Simulation summary

HSE06 at r2SCAN's lattice gives the (C(i) + O(i)) complex in elemental silicon (charge +1, Cs symmetry, local vibrational mode: the 3rd highest of 4) an ω_harm (64-site cell, 1 k-point) of 744 cm-1.